Computed values

crystal  space group  theory  result
Ti2Ni9Pd  P4/mmm, #123  DFT-r2SCAN  titanium site moment -0.11 μ_B; palladium site moment 0.19 μ_B
CuFe2(P2O7)2  P21/c, #14  r2SCAN+U  copper site moment -0.69 μ_B; iron site moment 4.03 μ_B